- aqueous Si(SiH3)3-SiH3 + H2O reaction assisted by NH3 (Si–Si cleavage in a cluster model of silicon), 3 further explicit waters, etchant at 1 mol/L, associative path: PBE0-D3(BJ)/SMD//B3LYP-D4 (remark: this method missed its lab check; in ωB97M-V/SMD it lies below a neighboring minimum, so is no barrier from that side) Gibbs energy of the third transition state relative to the separated reactants (H transfer, 25 °C) 90.2 kJ/mol
- F⁻(aq) with NH4⁺(aq) cleaving the Si-Si bond of SiHF-Si on an edge of a ten-atom silicon cluster capped with H modelling a (100) surface, 3 further explicit waters, etchant at 1 mol/L, its parts already together, associative path: ωB97M-V/SMD//B3LYP-D4 (remark: this method missed its lab check; in ωB97M-V/SMD it lies below a neighboring minimum, so is no barrier from that side) Gibbs energy of the third transition state relative to the separated reactants (Si-O forms, 25 °C) 48.3 kJ/mol
- aqueous reaction between the OH⁻ anion and SiH(SiH3)(OH)-H (a cluster analogue of silicon) that breaks the Si–H bond, 3 further explicit waters, etchant at 1 mol/L, associative path: PBE0-D3(BJ)/SMD//B3LYP-D4 (remark: this method missed its lab check; in ωB97M-V/SMD it lies below a neighboring minimum, so is no barrier from that side) Gibbs energy of the third transition state relative to the separated reactants (H transfer, 25 °C) 5.4 kJ/mol
- rupture of the Si–N linkage of Si(NH2)2(OH)–NH2 (a molecular model of silicon nitride) on reaction with the F⁻ ion in water, 3 further explicit waters, etchant at 1 mol/L, associative path: LC-ωPBE-D3(BJ)/SMD//B3LYP-D4 (remark: this method missed its lab check; in ωB97M-V/SMD it lies below a neighboring minimum, so is no barrier from that side) Gibbs energy of the third transition state relative to the separated reactants (H transfer, 25 °C) 35.6 kJ/mol, Gibbs energy of the fourth transition state relative to the separated reactants (Si-N breaks, 25 °C) 38.2 kJ/mol
- the aqueous cleavage of the Si-O bond of SiF3-OSiH3 (a cluster model of SiO2) by F⁻, 4 further explicit waters, etchant at 1 mol/L, associative path: ωB97M-V/C-PCM//B3LYP-D4 (remark: this method missed its lab check; in ωB97M-V/SMD it lies below a neighboring minimum, so is no barrier from that side) Gibbs energy of the third transition state relative to the separated reactants (2 H transfers, 25 °C) 0.8 kJ/mol, Gibbs energy of the fourth transition state relative to the separated reactants (H transfer, 25 °C) -7.5 kJ/mol
- wet-etch reaction in which aqueous HF2⁻ breaks the Ge-Ge bond of germanium modeled as a Ge(GeH3)(OH)2-GeH3 cluster, 6 further explicit waters, etchant at 1 mol/L, associative path: PBE0-D3(BJ)/SMD//B3LYP-D4 (remark: this method missed its lab check; in ωB97M-V/SMD it lies below a neighboring minimum, so is no barrier from that side) Gibbs energy of the third transition state relative to the separated reactants (H transfer, 25 °C) 106.2 kJ/mol
- the aqueous oxidation of the Ga-P bond of Ga(OH)2(H2O)-PH2 (a cluster model of GaP) by H2O2 with H3O⁺, 3 further explicit waters, etchant at 1 mol/L, its parts already together, multistep oxidation: ωB97M-V/C-PCM//B3LYP-D4 (remark: this method missed its lab check; probably too high, as this functional overestimates saddles with a long O-O bond; includes the metal's uptake of water; the metal may hold too few waters) Gibbs energy of the third transition state relative to the separated reactants (P-O forms, Ga-P breaks, O-O breaks and H transfer, 25 °C) 50.2 kJ/mol
- Si–O bond cleavage in SiF3-OSiH3 (a cluster model of SiO2) by HF in aqueous solution, 1 further explicit water, etchant at 1 mol/L, associative path: PBE0-D3(BJ)/SMD//B3LYP-D4 (remark: this method missed its lab check; no saddle was found, so a constrained structure stands in for it) Gibbs energy of the third transition state relative to the separated reactants (Si-O breaks, 25 °C) 38.6 kJ/mol
- Si(NH2)(OH)2-NH2 + N(CH3)4⁺/OH⁻ reaction in water (Si–N cleavage, silicon nitride cluster model), 3 further explicit waters, etchant at 1 mol/L, its parts already together, associative path: r²SCAN-D4/SMD//B3LYP-D4 (remark: this method missed its lab check; in ωB97M-V/SMD it lies below a neighboring minimum, so is no barrier from that side) Gibbs energy of the third transition state relative to the separated reactants (Si-N breaks and H transfer, 25 °C) 0.6 kJ/mol
- reaction in which HF, acting with the H3O⁺ cation, splits the Sn–O bond of Sn(OH)3–OSi(OH)3 (a cluster model of tin silicate) in water, 3 further explicit waters, etchant at 1 mol/L, its parts already together, a path on which the metal first binds the new group: PBE0-D3(BJ)/SMD//B3LYP-D4 (remark: this method missed its lab check; includes the metal's uptake of water; the metal may hold too few waters; forms with a further bridge, which can be much lower, were left out) Gibbs energy of the third transition state relative to the separated reactants (Sn-O breaks, 25 °C) -11.0 kJ/mol
- cleavage of Si-O in Si(OH)3-OC(O)CH3 (cluster model for deposited SiO2) by HF, in water, 3 further explicit waters, etchant at 1 mol/L, associative path: ωB97M-V/SMD//B3LYP-D4 (remark: this method missed its lab check; in ωB97M-V/SMD it lies below a neighboring minimum, so is no barrier from that side) Gibbs energy of the third transition state relative to the separated reactants (Si-O breaks and H transfer, 25 °C) 9.5 kJ/mol
- Si-H cleavage, SiH2(GeH3)-H cluster for SiGe, OH⁻ with N(CH3)4⁺, aqueous, 3 further explicit waters, etchant at 1 mol/L, its parts already together, associative path: LC-ωPBE-D3(BJ)/SMD//B3LYP-D4 (remark: this method missed its lab check; in ωB97M-V/SMD it lies below a neighboring minimum, so is no barrier from that side) Gibbs energy of the third transition state relative to the separated reactants (H transfer, 25 °C) 49.7 kJ/mol
- the aqueous cleavage of the Si-Si bond of Si(SiH3)F2-SiH3 (a cluster model of silicon) by HF2⁻, 6 further explicit waters, etchant at 1 mol/L, associative path: LC-ωPBE-D3(BJ)/SMD//B3LYP-D4 (remark: this method missed its lab check; no saddle was found, so a constrained structure stands in for it) Gibbs energy of the third transition state relative to the separated reactants (Si-Si breaks, 25 °C) 65.9 kJ/mol
- Si–Ge bond cleavage in Si(OH)2F-GeH3 (a cluster model of SiGe) by HF in aqueous solution, 3 further explicit waters, etchant at 1 mol/L, associative path: ωB97M-V/C-PCM//B3LYP-D4 (remark: this method missed its lab check; in ωB97M-V/SMD it lies below a neighboring minimum, so is no barrier from that side) Gibbs energy of the third transition state relative to the separated reactants (2 H transfers, 25 °C) 51.3 kJ/mol
- the aqueous cleavage of the Sn-O bond of Sn(CH3)2(OH)-OSn(OH)2CH3 (a cluster model of a tin-oxo resist) by HF, 3 further explicit waters, etchant at 1 mol/L, a path on which the metal first binds the new group: ωB97M-V/C-PCM//B3LYP-D4 (remark: this method missed its lab check; no saddle was found, so a constrained structure stands in for it; includes the metal's uptake of water; the metal may hold too few waters; forms with a further bridge, which can be much lower, were left out) Gibbs energy of the third transition state relative to the separated reactants (Sn-O forms and Sn-O breaks, 25 °C) -11.4 kJ/mol
- aqueous cleavage of the Si-C bond of SiH-CH2 at a corner of the cage Si4(CH2)6, whose other corners bear H (a cluster model of SiC) by acid hydrolysis with H3O⁺, 3 further explicit waters, etchant at 1 mol/L, dissociative path: PBE0-D3(BJ)/SMD//B3LYP-D4 (remark: this method missed its lab check; no saddle was found, so a constrained structure stands in for it; in ωB97M-V/SMD it lies below a neighboring minimum, so is no barrier from that side; probably too high, as the hydronium must stay beside the bond) Gibbs energy of the third transition state relative to the separated reactants (Si-O forms and H transfer, 25 °C) 173.6 kJ/mol
- HF/H3PO4 cleavage of the Si-O bond in Si(OH)F2-OH in water, 3 further explicit waters, etchant at 1 mol/L, its parts already together, associative path: ωB97M-V/SMD//B3LYP-D4 (remark: this method missed its lab check; a structure keeps a stray imaginary mode) Gibbs energy of the third transition state relative to the separated reactants (Si-O breaks, 25 °C) 22.5 kJ/mol
- acid hydrolysis of the Si–C bond in the low-k organosilicate cluster model Si(OH)3-CH3 by aqueous H3O⁺, 6 further explicit waters, etchant at 1 mol/L, dissociative path: PBE0-D3(BJ)/SMD//B3LYP-D4 (remark: this method missed its lab check; no saddle was found, so a constrained structure stands in for it; probably too high, as the hydronium must stay beside the bond) Gibbs energy of the third transition state relative to the separated reactants (Si-O forms and 3 H transfers, 25 °C) 140.2 kJ/mol
- H3PO4-mediated hydrolytic scission of the Si–O bond in aqueous SiF3-OAl(OH)2(H2O) (a molecular model of aluminum silicate), 3 further explicit waters, etchant at 1 mol/L, associative path: PBE0-D3(BJ)/SMD//B3LYP-D4 (remark: this method missed its lab check; in ωB97M-V/SMD it lies below a neighboring minimum, so is no barrier from that side; includes the metal's uptake of water; the metal may hold too few waters; forms with a further bridge, which can be much lower, were left out) Gibbs energy of the third transition state relative to the separated reactants (H transfer, 25 °C) -20.4 kJ/mol
- aqueous cleavage of the Si-Si bond of SiF-Si at a corner of a ten-atom cage cut from silicon and capped with H, as on a (111) face (a cluster model of silicon) by acid hydrolysis with H3O⁺, 3 further explicit waters, etchant at 1 mol/L, associative path: ωB97M-V/C-PCM//B3LYP-D4 (remark: this method missed its lab check; in ωB97M-V/SMD it lies below a neighboring minimum, so is no barrier from that side; probably too high, as the hydronium must stay beside the bond) Gibbs energy of the third transition state relative to the separated reactants (2 H transfers, 25 °C) 188.8 kJ/mol
- Ga–Sb bond cleavage in GaCl2(H2O)-SbH2 (a cluster model of GaSb) by HBr in aqueous solution, 3 further explicit waters, etchant at 1 mol/L, its parts already together, a path on which the metal first binds the new group: r²SCAN-D4/SMD//B3LYP-D4 (remark: this method missed its lab check; in ωB97M-V/SMD it lies below a neighboring minimum, so is no barrier from that side; the vibrations don't confirm a saddle; includes the metal's uptake of water; the metal may hold too few waters) Gibbs energy of the third transition state relative to the separated reactants (Ga-Sb breaks, 25 °C) 46.2 kJ/mol
- reaction in water in which HO2⁻ retains its O–O bond while cleaving the Si–N bond of a Si(CH3)(NH2)2-NHSiH3 cluster used to model SiCN, 3 further explicit waters, etchant at 1 mol/L, associative path: ωB97M-V/C-PCM//B3LYP-D4 (remark: this method missed its lab check; in ωB97M-V/SMD it lies below a neighboring minimum, so is no barrier from that side) Gibbs energy of the third transition state relative to the separated reactants (Si-N breaks, 25 °C) 65.7 kJ/mol
- the aqueous cleavage of the Si-O bond of Si(NH2)3-OSiH3 (a cluster model of silicon oxynitride) by H2PO4⁻, 3 further explicit waters, etchant at 1 mol/L, associative path: LC-ωPBE-D3(BJ)/SMD//B3LYP-D4 (remark: this method missed its lab check; in ωB97M-V/SMD it lies below a neighboring minimum, so is no barrier from that side) Gibbs energy of the third transition state relative to the separated reactants (H transfer, 25 °C) -12.5 kJ/mol
- the aqueous cleavage of the Ti-O bond of Ti(OH)3-OTi(OH)3 (a cluster model of TiO2) by HO2⁻ (keeping its O-O bond), 3 further explicit waters, etchant at 1 mol/L, a path on which the metal first binds the new group: ωB97M-V/SMD//B3LYP-D4 (remark: this method missed its lab check; in ωB97M-V/SMD it lies below a neighboring minimum, so is no barrier from that side; includes the metal's uptake of water; the metal may hold too few waters; forms with a further bridge, which can be much lower, were left out) Gibbs energy of the third transition state relative to the separated reactants (H transfer, 25 °C) -49.8 kJ/mol